{"compound": "an extra Sn atom in hydrogenated amorphous silicon, with 10% H", "system": "charge 0, mean over cells' lowest sites", "method": "DFT-r2SCAN", "remark": "not checked against measurements; a learned potential made the glass; the glass settled further in some cells", "formation energy in the Sn-rich limit (bulk Sn reference) [eV]": 0.25, "solution energy relative to a free Sn atom [eV]": -2.88}
{"compound": "theta-Al₂O₃", "system": "F at the O position complexed with Mg at the Al position, charge -1, spin 1/2, on the O site with 3 Al at a mean 1.83 Å and the Al site with 6 O at a mean 1.93 Å, about C1 symmetry, nucleus: Al with 3 O at 1.77 to 1.80 Å and 1 F at 1.89 Å, with the most spin", "method": "PBEsol on HSE06 geometries", "remark": "this charge is never the stable one", "e²qQ/h of ²⁷Al [MHz]": 9.20, "net spin within the atom's Voronoi cell [electrons]": 0.254}
{"compound": "hydroxylated α-cristobalite SiO₂(101) (single silanols, 4.9 OH/nm²)", "system": "band of the bend of OH bonded to Si (the lower in wavenumber of 2 such; one mode per cell) at the reacting site after the step O-H* + SiMe3(NEt2) → O-SiMe2(NEt2)* + CH4, supercell cross-section 1.6 nm²", "method": "rev-vdW-DF2", "remark": "such values missed their lab check in r2SCAN+rVV10; the product may have lower forms", "ω_harm [cm^-1]": 1041}
{"compound": "ordered Hf₀.₅Zr₀.₅O₂", "space_group": "Pc", "system": "Y at the Zr position complexed with a vacancy on the O sublattice, polar o-phase, (001) planes stacked Hf/Zr/Hf/Zr, q = +2, spin state S = 1/2, O site with a first shell of 1 Hf + 2 Zr at d_avg = 2.11 Å, local symmetry ~C1", "method": "DD-PBE0 on HSE06 geometries", "spin population summed over all Hf atoms [electrons]": -0.02, "spin population summed over all O atoms [electrons]": 1.03, "spin population summed over all Y atoms [electrons]": 0.00, "spin population summed over all Zr atoms [electrons]": -0.01}
{"compound": "the reaction Al(CH3)3* → Al(CH3)2* + CH3* on Al-terminated Al3Ti(110) precovered with 8.6 Br per nm²", "system": "1.4 nm² cell", "method": "harmonic transition-state theory on optB88-vdW//rev-vdW-DF2", "remark": "the same calculation in rev-vdW-DF2 missed its lab check on clean surfaces' barriers; the surface itself rearranges; the layer rearranges into a lower form than its reference; an adsorbed state may be short-lived; it may split as it lands; the layer has a lower arrangement that the search missed; counts from the reactant's rearranged layer; the top may be too high, as its layer is in a higher form than the reactant's; may include a further rebuilding of the surface", "log10 k_fwd (s⁻¹) at 200 °C": 1.8, "log10 k_fwd (s⁻¹) at 300 °C": 3.2, "log10 k_fwd (s⁻¹) at 400 °C": 4.3}
{"compound": "the reaction 1/2 [Cu(Me-amd)]2(g) → Cu(s) + 1/2 HMe-amd(g) + 1/2 CH3CHNCH3(g) + 1/2 HCN(g)", "system": "HMe-amd: N,N'-dimethylacetamidine, Me-amd: N,N'-dimethylacetamidinate", "method": "CCSD(T) with measured sublimation enthalpies", "ΔH(298 K) of reaction [eV]": 0.58}
{"compound": "SiH₃N(C(CH₃)(NCH(CH₃)₂))(CH(CH₃)₂)* → iPr-amd* + SiH₃* on Ni/Si-terminated NiSi(010) (axes b < a < c)", "system": "iPr-amd: N,N'-diisopropylacetamidinate", "method": "harmonic transition-state theory on optB88-vdW//rev-vdW-DF2", "remark": "the same calculation in rev-vdW-DF2 missed its lab check on barriers; a lower, chelated state may have been missed; the surface itself rearranges; the barrier may be too low, as DFT didn't follow the whole path", "log10 k_fwd (s⁻¹) at 200 °C": 4.1, "log10 k_fwd (s⁻¹) at 300 °C": 5.9, "log10 k_fwd (s⁻¹) at 400 °C": 7.2}
{"compound": "m-ZrO₂", "system": "Sr at the Zr position complexed with the F interstitial, charge -3, atom: O with 3 Zr at 1.99 to 2.82 Å, 1 O at 2.41 Å, 1 Sr at 2.43 Å and 1 F at 2.44 Å, 2.4 Å from the defect", "method": "DFT-r2SCAN", "net Bader charge on O in the ground state [e]": -1.28, "shift in the QTAIM atomic charge of O from its value in the defect-free crystal [e]": 0.02}
{"compound": "clean W(110) surface", "system": "Cl atom (bonded to Ti, and to W of the surface; one of 4 alike) of intact adsorbed TiCl4, adsorbate coverage of 0.88 per nm²", "method": "RPBE ΔSCF on r2SCAN+rVV10 geometries", "remark": "its lab check passed, but had no case like this; at best metastable, as a reacted form is lower", "Cl 2p3/2 core-level binding energy (CLBE, Fermi-level reference, aligned to one measured peak) [eV]": 198.82}
{"compound": "Ni₂Si", "space_group": "Pnma", "system": "bound Cl–vacancy pair, with the vacancy on the Ni site,, minimum-energy V_Ni site, Cl neighbors: 8 Ni, one Si relocated to give Si_Ni + V_Si", "method": "PBEsol on rescaled r2SCAN geometries", "remark": "not checked against measurements; the small cell strains the interstitial, raising its energy; includes the vacancy's move to another kind of site", "vacancy trapping energy of interstitial chlorine neglecting zero-point energy (positive when trapping is favorable) [eV]": 2.30, "trapping energy of interstitial chlorine at the vacancy (positive if trapping is favourable, including r2SCAN zero-point energy) [eV]": 2.31}
{"compound": "amorphous In-Ga-Zn oxide (In:Ga:Zn = 1:4:1)", "system": "O atom (bonded to 1 In, 1 Ga and 2 Zn; 2.92 Å from the defect) at an O vacancy holding two H (charge +2; as one H on metal and a hydroxyl; the missing O was bonded to 1 In, 1 Ga and 1 Zn; nearest metals Ga at 2.1 Å, Zn at 2.2 Å, In at 2.7 Å, Ga at 2.8 Å and Zn at 3.1 Å)", "method": "HSE06 on r2SCAN geometries", "remark": "such values missed their lab check; a learned potential made the glass", "¹⁷O QCC (C_Q) [MHz]": 1.91}
{"compound": "Ti", "space_group": "P63/mmc", "system": "Li on Ti's site at the top of the slip by 1/3[-12-10] on (10-10)", "method": "DFT-r2SCAN", "remark": "not checked against measurements; this method probably overstates the magnetism", "E_seg at the site nearest the fault plane, negative for binding [eV]": 0.021, "ΔE_seg (most favorable site near the fault, negative = segregation favored) [eV]": -0.169}